Calculated properties

compound; system; theory; remark; energy offset from the mean O site, q = +1 [eV]
interstitial H in amorphous In-Ga-Sn-Zn oxide (In:Ga:Sn:Zn = 2:1:1:2); mean over O sites bonded to 2 Sn + 1 Zn; r2SCAN meta-GGA; "a learned potential made the glass; not checked against measurements"; -0.09